Simulation summary

compound, system, theory, remark, result
a-SiO₂ with 4.1 F atoms/nm², "etch step (*O)3SiF + HF(g) + HF(g) → (*O)2SiF2 + *OH + HF(g) (HF breaking the Si-O back bond, with a second HF as the proton's relay), Si site with initial bond lengths Si-F 1.56 Å and Si-O 1.61, 1.62, 1.64 Å, breaking the 1.64 Å bond, 1.45 nm² cell", RPBE//r2SCAN+rVV10, "not checked against measurements; one patch of a glass that a learned potential made; one site of one small amorphous model; the surface is metastable, as it has a lower form", coadsorption energy E_coads of both reactant molecules (negative = bound) 0.07 eV; energy of reaction for infinitely separated reactants and products -1.25 eV; ΔE on going from isolated reactants to isolated products at the preferred site among those tested -1.31 eV; reaction energy from separated reactants to adsorbed products -1.30 eV; desorption energy of the gas-phase product 0.05 eV
"NH₂/NH-terminated β-Si₃N₄(0001) (6.0 NH₂/nm², 6.0 NH/nm²)", "etch step (*N)2(*NH)SiF + HF(g) + H2O(g) → (*N)2SiF2···*NH2 + H2O(g) (HF adding across the Si-N back bond (to *NH), with H2O as the proton's relay; biaxially strained by +4%), lateral cell size: 1.62 nm²", rev-vdW-DF2//r2SCAN+rVV10, not checked against measurements, coadsorption energy E_coads of both reactant molecules (negative = bound) -1.30 eV